Calculated properties

rhombohedral Pt3RhSb8 (R-3, rhombohedral), neutral v_Sb defect (next to 3 Pt and 1 Sb), 24-atom cell, chemical potentials of the pure elements
functional: PET-OMAD-S (machine-learned potential)
formation energy: 2.9 eV

Ba2SrTi3O9 (Cmm2), neutral O vacancy (site 2 of 4), 30-atom cell, from the pure elements
functional: DFT (r2SCAN)
formation energy: 5.8 eV

monoclinic ordered Cd0.875Hg0.125Se0.875Te0.125 (Cm, monoclinic), neutral v_Se defect (site 6 of 7), 32-atom cell, chemical potentials of the pure elements
functional: AM05
remark: doubtful: it includes the strain energy of another functional's geometry
formation energy: 2.7 eV

tetragonal Pd5SbSc (P4/mmm, tetragonal), neutral Sc_Sb defect, 28-atom cell, chemical potentials of the pure elements
functional: DFT (PBEsol)
formation energy: 0.0 eV

tetragonal Pt6VZr (P4/mmm, tetragonal), neutral Va_Pt defect (next to 8 Pt and 4 Zr), 32-atom cell, chemical potentials of the pure elements
functional: PET-OMat-S (machine-learned potential)
formation energy: 1.8 eV

Rh4Zn3Sb (I4/mmm), neutral Zn vacancy (next to 8 Rh, 1 Sb and 5 Zn), 32-atom cell, from the pure elements
functional: r2SCAN+SOC
formation energy: 2.1 eV

rhombohedral palladium(II) selenide (R3m, rhombohedral), neutral v_Se defect, supercell of 30 atoms, under selenium-rich conditions
functional: PET-OMAD-S (machine-learned potential)
formation energy: 1.6 eV

tetragonal As3In6PSb2 (P-4m2, tetragonal), neutral P_i defect, 24-atom cell, chemical potentials of the pure elements
functional: DFT (PBEsol)
formation energy: 2.0 eV

tetragonal HfMg3Pd4 (P4/mmm, tetragonal), neutral Mg_Pd defect (next to 8 Mg and 6 Pd), 32-atom cell, chemical potentials of the pure elements
functional: DFT (LDA)
remark: doubtful: it includes the strain energy of another functional's geometry
formation energy: 1.1 eV

hexagonal Pt3Ti2Zr3 (P63/mcm, hexagonal), neutral Ti_i defect, 32-atom cell, chemical potentials of the pure elements
functional: DFT (PBEsol)
formation energy: 2.2 eV

orthorhombic PtRhY (Imma, orthorhombic), neutral v_Pt defect, 36-atom cell, chemical potentials of the pure elements
functional: hybrid DFT (HSE06)
remark: doubtful: it includes the strain energy of another functional's geometry
formation energy: 3.1 eV

Mg4La2PtCu (Amm2), neutral La-on-Mg antisite (next to 2 Cu, 5 La, 4 Mg and 1 Pt), 32-atom cell, from the pure elements
functional: AM05
remark: doubtful: it includes the strain energy of another functional's geometry
formation energy: 0.7 eV

monoclinic ordered Sn0.125Ge0.875 (C2/m, monoclinic), neutral Ge_i defect, supercell of 32 atoms, under germanium-rich conditions
functional: PET-MAD-S 1.6 (machine-learned potential)
formation energy: 3.4 eV

rhombohedral Ge7Si2Sn5 (R3m, rhombohedral), neutral H_i defect, 42-atom cell, chemical potentials of the pure elements
functional: hybrid DFT (HSE06)
remark: doubtful: it includes the strain energy of another functional's geometry
formation energy: 2.0 eV

trigonal Bi2PtSc6 (P31m, trigonal), neutral Bi_i defect, 27-atom cell, chemical potentials of the pure elements
functional: MS2
remark: doubtful: it includes the strain energy of another functional's geometry
formation energy: 1.2 eV

monoclinic CSi5 (P2/m, monoclinic), neutral v_Si defect (site 3 of 5), supercell of 24 atoms, under silicon-rich conditions
functional: PET-OMAD-S (machine-learned potential)
formation energy: 1.1 eV